First-principles data

An As atom (bonded to 2 Ga at 2.39 to 2.48 Å and 1 Al at 2.56 Å; 4.8 Å from the defect's centre; 0.7 Å into the GaAs from the interface) at an As dangling bond (backed by two Ga and one Al) (charge -1; 0.7 Å into the GaAs from the interface) in a stack of Al2O3/As-terminated GaAs(001) was studied in r²SCAN ΔSCF on HSE06 geometries (remark: atoms' shifts narrowly missed their lab check; one small model of the interface), where its ΔEB(As 3d) with respect to the mean EB inside the GaAs without the defect equals -0.92 eV.

Within r²SCAN ΔSCF on HSE06 geometries, an As atom (bonded to 1 Ga at 2.45 Å, 1 Al at 2.59 Å and 1 In at 2.67 Å; 2.3 Å from the defect's centre; 0.8 Å into the In0.5Ga0.5As from the interface) at an As dangling bond (backed by one Al, one Ga and one In) with added OH (charge -2; 0.1 Å into the In0.5Ga0.5As from the interface) in a stack of Al2O3/As-terminated In0.5Ga0.5As(001) (remark: atoms' shifts narrowly missed their lab check; one small model of the interface; the alloy is an ordered stand-in; the passivant doesn't stay bonded at the defect; the defect has rebonded away from its first site) is found to have a ΔEB(As 3d) with respect to the mean EB inside the In0.5Ga0.5As without the defect of -0.82 eV.